tetragonal Cd2TeSe (P-4m2), Al_{i} center by r2SCAN -> binding energy of a single interstitial Al atom -2.75 eV, voltage for inserting one aluminum atom -0.92 V, volume change on inserting one Al atom 25.7 Å³, change in total cell magnetisation on addition of one aluminum atom 0.00 μB
monoclinic Nb2Te3 (C2/m), Al_{i} center by r2SCAN+rVV10 -> binding energy of a single interstitial Al atom -0.90 eV, voltage for inserting one aluminum atom -0.30 V, volume change on inserting one Al atom 29.2 Å³, change in total cell magnetisation on addition of one aluminum atom 0.00 μB
α-silicon nitride (P31c), Al_{i} center by r2SCAN -> binding energy of a single interstitial Al atom -6.09 eV, voltage for inserting one aluminum atom -2.03 V, volume change on inserting one Al atom 7.7 Å³, change in total cell magnetisation on addition of one aluminum atom 1 μB
tetragonal In2Se2S (I4_1md), Al_{i} center by r2SCAN+rVV10 (remark: may include the filling of a band, with the framework broken) -> binding energy of a single interstitial Al atom 0.14 eV
trigonal Ba2CaO3 (P-3m1), Al_{i} center by r2SCAN (remark: may include the filling of a band) -> binding energy of a single interstitial Al atom -0.84 eV, voltage for inserting one aluminum atom -0.28 V
monoclinic Gd2Si2O7 (gadolinium pyrosilicate) (P2_1/c), Al_{i} center by r2SCAN (remark: may include the filling of a band) -> binding energy of a single interstitial Al atom -3.96 eV, voltage for inserting one aluminum atom -1.32 V
tetragonal Ta4N5 (I4/m), Al_{i} center by r2SCAN (remark: sensitive to the k-mesh) -> binding energy of a single interstitial Al atom -0.71 eV, voltage for inserting one aluminum atom -0.24 V
tetragonal Cs2K2TeO5 (P4_2/mnm), Al_{i} center by r2SCAN (remark: with the framework broken) -> binding energy of a single interstitial Al atom 2.44 eV
orthorhombic BiIn2Te3 (Immm), Al_{i} center by r2SCAN+rVV10 (remark: sensitive to the k-mesh) -> binding energy of a single interstitial Al atom -1.01 eV, voltage for inserting one aluminum atom -0.34 V
Mg2Cd3In6 (P-1), interstitial Al by r2SCAN (remark: with the framework broken) -> binding energy of a single interstitial Al atom -0.74 eV
HfZr3N (Pmn21), interstitial Al by r2SCAN -> binding energy of a single interstitial Al atom -1.94 eV, voltage for inserting one aluminum atom -0.65 V, volume change on inserting one Al atom 22.5 Å³, change in total cell magnetisation on addition of one aluminum atom 0.00 μB
tetragonal SrNb4O6 (P4/mmm), Al_{i} center by PBEsol (remark: with one Nb atom pushed out of its site) -> binding energy of a single interstitial Al atom -1.92 eV, voltage for inserting one aluminum atom -0.64 V, volume change on inserting one Al atom 2.9 Å³
Pt5Ge (C2/m), interstitial Al by r2SCAN (remark: with one Ge atom pushed out of its site, with the framework broken) -> binding energy of a single interstitial Al atom 0.33 eV
orthorhombic Ca2NiPtP2 (Pmc2_1), Al_{i} center by r2SCAN -> binding energy of a single interstitial Al atom -1.26 eV, voltage for inserting one aluminum atom -0.42 V, volume change on inserting one Al atom 8.4 Å³, change in total cell magnetisation on addition of one aluminum atom 0.00 μB
tetragonal MgRu2O6 (P4_2/mnm), Al_{i} center by r2SCAN (remark: may include the filling of a band) -> binding energy of a single interstitial Al atom 5.63 eV, voltage for inserting one aluminum atom 1.88 V
tetragonal Mn4Ni15Ga (P4/mmm), Al_{i} center by r2SCAN (remark: with the framework broken) -> binding energy of a single interstitial Al atom -2.06 eV